freestanding (001)-oriented antipolar Pbca Hf₀.₅Zr₀.₅O₂ thin film with a thickness of 6 cation layers, hkl relative to a 10.0 Å × 5.2 Å × 5.1 Å cell, alternating Hf and Zr cation planes, each surface covered with 2 H₂O per 53 Å² cell
functional: PBEsol on r2SCAN+rVV10 geometries
remark: the same calculation in r2SCAN+rVV10 missed its lab check
γ_surf (mean of both faces, relative to the crystal and free H2O at 0 K): 0.5 J m⁻²
energy of adsorption on the initially bare film, per H₂O (negative when energetically favoured): -2.162 eV

free-standing (001) slab of monoclinic (P21/c) ZrO₂ with 6 cation layers, under -3% biaxial strain, clean surfaces
functional: one-shot HSE06 on r2SCAN+rVV10 orbitals and geometries
remark: not checked against measurements
γ_surf (mean of both faces, relative to the equally strained crystal): 1.3 J m⁻²
energy difference ΔE relative to the undeformed monoclinic (P21/c) bulk crystal: 421.5 meV per cation
bulk energy difference ΔE (equally strained parent crystal minus unstrained monoclinic P21/c): 70.8 meV per cation

free-standing fluorite (Fm-3m) CeO₂(111) slab with 3 cation layers, clean slab
functional: LDA on r2SCAN+rVV10 geometries
remark: not checked against measurements
γ_surf (mean of both faces): 1.0 J m⁻²
energy relative to the bulk cubic (fluorite, Fm-3m) phase: 541.8 meV per cation
absolute vacuum-level difference between the two surfaces: 0.00 eV

free-standing (1̄11) slab of monoclinic (P21/c) HfO₂ with 3 cation layers, 4 H₂O adsorbed on each surface per 44 Å² cell
functional: HSE06 on r2SCAN+rVV10 geometries
remark: the same calculation in r2SCAN+rVV10 missed its lab check
γ_surf (mean of both faces, relative to the crystal and free H2O at 0 K): -0.3 J m⁻²
energy of adsorption on the initially bare film, per H₂O (negative when energetically favoured): -0.977 eV

unsupported w-ZnO(101̄0) film (P6_3mc, 6 cation layers), under +2% biaxial strain, clean surfaces
functional: r2SCAN on r2SCAN+rVV10 geometries
remark: not checked against measurements
γ_surf (mean of both faces, relative to the equally strained crystal): 1.0 J m⁻²
energy relative to the bulk wurtzite (P63mc) phase without strain: 193.8 meV per cation
energy of the equally strained crystal that it was cut from relative to the bulk wurtzite (P63mc) phase without strain: 8.3 meV per cation
absolute vacuum-level difference between the two surfaces: 0.01 eV

self-standing TiO₂(111) film of 2 cationic layers derived from the bulk brookite structure, 9.2 x 5.4 x 5.1 Å reference cell for hkl, uncovered surfaces
functional: LDA on r2SCAN+rVV10 geometries
remark: not checked against measurements
γ_surf (mean of both faces): 1.1 J m⁻²
absolute vacuum-level difference between the two surfaces: 0.10 eV

unsupported w-AlN(0001) film (P6_3mc, 6 cation layers), cell: 2×2, cell area: 33 Å², adsorbates per cell: 3 × (Cl⁻ on positive face + H⁺ on negative face)
functional: LDA on r2SCAN+rVV10 geometries
remark: not checked against measurements
γ_surf (mean of both faces, relative to the crystal and free HCl at 0 K): 0.0 J m⁻²
total energy minus the energies of bulk wurtzite (B4, P63mc) and isolated HCl at 0 K: -3.8 meV per cation
adsorption energy ΔE_ads of HCl on the bare slab, normalized per pair of surface charges added (negative if stabilizing): -5.176 eV

unsupported (001) thin film of β-phase (C2/m) Ga₂O₃ with a thickness of 6 cation layers, hkl for a 12.2 × 3.0 × 5.8 Å cell, 2×1 in-plane cell, +1 H₂O per face per 37 Å²
functional: one-shot HSE06 on r2SCAN+rVV10 orbitals and geometries
remark: the same calculation in r2SCAN+rVV10 missed its lab check
γ_surf (mean of both faces, relative to the crystal and free H2O at 0 K): 0.6 J m⁻²
energy of adsorption on the initially bare film, per H₂O (negative when energetically favoured): -1.975 eV